First-principles data

Q: What does a mean-field microkinetic model on r²SCAN+rVV10//rev-vdW-DF2 (worse than guessing on published processes) give for thermal ALD of CoSi2 on Si-terminated CoSi2(111) from Co(iPr-dad)2, then SiH4, then H2 (doses: 10 Pa for 2 s then 100 Pa for 10 s then 100 Pa for 10 s, with 5 s purges, iPr-dad: 1,4-diisopropyl-1,4-diazabutadiene) (remark: this model missed its lab check; growth from the precursor alone may be false; the model has no sink for the precursor's carbon, so any that stays limits growth; no growth of CoSi2, with solid Si3N4 favoured; that may be false, as this functional puts deposition too far uphill)?
A: The net Co growth per cycle (200 °C) is 0.00 atoms/nm², the net Si growth per cycle (200 °C) is 0.00 atoms/nm², the net Co growth per cycle (300 °C) is 0.00 atoms/nm², the net Si growth per cycle (300 °C) is 0.00 atoms/nm², the net Co growth per cycle (400 °C) is 0.00 atoms/nm² and the net Si growth per cycle (400 °C) is 0.00 atoms/nm².

Q: What does a mean-field microkinetic model on r²SCAN+rVV10//rev-vdW-DF2 (worse than guessing on published processes) give for three-step thermal ALD of CoSi using CoCl2(TMEDA) followed by Si2Cl6 and then H2 on the Co/Si-terminated (100) face of CoSi (doses: 10 Pa for 2 s then 100 Pa for 10 s then 100 Pa for 10 s, with 5 s purges, tmeda: tetramethylethylenediamine) (remark: this model missed its lab check; growth from the precursor alone may be false; the precursor already loosens a ligand as it lands; the model has no sink for the precursor's carbon, so any that stays limits growth; some by-products' volatility is assumed; the slab's lower magnetic state isn't used; self-limited growth; the amount may depend on the film's assumed reach)?
A: The net Co growth per cycle (400 °C) is 10 atoms/nm² and the net Si growth per cycle (400 °C) is 10 atoms/nm².